ordered Sn0.5Ge0.5 (P-3m1) by DFT-r2SCAN -> cell parameter a 4.306 Å, c 7.223 Å